{"formula": "GaAs", "sg": "F-43m, #216", "case": "in shear on (111) along [11-2], other stresses relaxed", "xc": "PBEsol", "shear force per unit deformed area at 1.4% shear strain [GPa]": 0.49, "shear force per unit deformed area at 3.5% shear strain [GPa]": 1.17, "shear force per unit deformed area at 7% shear strain [GPa]": 2.20, "shear force per unit deformed area at 10.5% shear strain [GPa]": 3.07, "shear force per unit deformed area at 14% shear strain [GPa]": 3.79, "shear force per unit deformed area at 17.5% shear strain [GPa]": 4.36}
{"formula": "Al3Sc", "sg": "Pm-3m", "case": "L12 structure, in shear on (111) along [11-2], other stresses relaxed", "xc": "PBEsol", "shear force per unit deformed area at 14% shear strain [GPa]": 6.27, "shear force per unit deformed area at 17.5% shear strain [GPa]": 6.57, "shear force per unit deformed area at 19.9% shear strain [GPa]": 6.72, "shear force per unit deformed area at 21% shear strain [GPa]": 6.71, "shear force per unit deformed area at 22.8% shear strain [GPa]": 6.49, "shear force per unit deformed area at 24.5% shear strain [GPa]": 5.93}
{"formula": "AlN", "sg": "P63mc, #186", "case": "ordered alloy with Sc substituting for 1 of 8 Al atoms, wurtzite structure, neutral Al7ScN8 cell of symmetry P3m1, in shear on (10-10) along [-12-10], other stresses relaxed", "xc": "r2SCAN", "shear force per unit deformed area at 1.4% shear strain [GPa]": 1.53, "shear force per unit deformed area at 3.5% shear strain [GPa]": 3.79, "shear force per unit deformed area at 7% shear strain [GPa]": 7.24, "shear force per unit deformed area at 10.5% shear strain [GPa]": 10.1, "shear force per unit deformed area at 14% shear strain [GPa]": 12.2, "shear force per unit deformed area at 17.5% shear strain [GPa]": 13.5}
{"formula": "Al", "sg": "Fm-3m, #225", "case": "in shear on (001) along [100], other stresses relaxed", "xc": "r2SCAN", "shear force per unit deformed area at 1.4% shear strain [GPa]": 0.67, "shear force per unit deformed area at 3.5% shear strain [GPa]": 1.64, "shear force per unit deformed area at 7% shear strain [GPa]": 3.27, "shear force per unit deformed area at 10.5% shear strain [GPa]": 4.63, "shear force per unit deformed area at 14% shear strain [GPa]": 5.60}
{"formula": "Si3N4", "sg": "P63/m, #176", "case": "β-Si3N4-type structure, in shear on (01-10) along [0001], other stresses relaxed", "xc": "RPBE", "shear force per unit deformed area at 1.4% shear strain [GPa]": 1.40, "shear force per unit deformed area at 3.5% shear strain [GPa]": 3.50, "shear force per unit deformed area at 7% shear strain [GPa]": 6.91, "shear force per unit deformed area at 10.5% shear strain [GPa]": 10.2, "shear force per unit deformed area at 14% shear strain [GPa]": 13.2, "shear force per unit deformed area at 17.5% shear strain [GPa]": 16.0}
{"formula": "Si", "sg": "Fd-3m, #227", "case": "ordered alloy with Sn substituting for 1 of 16 Si atoms, neutral Si15Sn cell of symmetry F-43m, in shear on (111) along [11-2], other stresses relaxed", "xc": "RPBE", "shear force per unit deformed area at 1.4% shear strain [GPa]": 0.70, "shear force per unit deformed area at 3.5% shear strain [GPa]": 1.69, "shear force per unit deformed area at 7% shear strain [GPa]": 3.19, "shear force per unit deformed area at 10.5% shear strain [GPa]": 4.39, "shear force per unit deformed area at 14% shear strain [GPa]": 5.34, "shear force per unit deformed area at 17.5% shear strain [GPa]": 5.97}
{"formula": "ZnO", "sg": "P63mc", "case": "wurtzite structure, in shear on (10-10) along [0001], other stresses relaxed", "xc": "PBEsol", "shear force per unit deformed area at 1.4% shear strain [GPa]": 0.51, "shear force per unit deformed area at 3.5% shear strain [GPa]": 1.27, "shear force per unit deformed area at 7% shear strain [GPa]": 2.54, "shear force per unit deformed area at 10.5% shear strain [GPa]": 3.81, "shear force per unit deformed area at 14% shear strain [GPa]": 5.08, "shear force per unit deformed area at 17.5% shear strain [GPa]": 6.34}
{"formula": "BN", "sg": "F-43m, #216", "case": "in shear on (111) along [-1-12], other stresses relaxed", "xc": "RPBE", "shear force per unit deformed area at 1.4% shear strain [GPa]": 4.74, "shear force per unit deformed area at 3.5% shear strain [GPa]": 12.1, "shear force per unit deformed area at 7% shear strain [GPa]": 24.9, "shear force per unit deformed area at 10.5% shear strain [GPa]": 38.2, "shear force per unit deformed area at 14% shear strain [GPa]": 51.6, "shear force per unit deformed area at 17.5% shear strain [GPa]": 64.5}
{"formula": "CoSi2", "sg": "Fm-3m, #225", "case": "fluorite-type structure, in shear on (001) along [110], other stresses relaxed", "xc": "RPBE", "remark": "past the first instability in r2SCAN", "shear force per unit deformed area at 12.2% shear strain [GPa]": 7.82, "shear force per unit deformed area at 14% shear strain [GPa]": 8.02, "shear force per unit deformed area at 17.5% shear strain [GPa]": 10.3, "shear force per unit deformed area at 21% shear strain [GPa]": 13.7, "shear force per unit deformed area at 24.5% shear strain [GPa]": 16.9, "shear force per unit deformed area at 28% shear strain [GPa]": 19.7}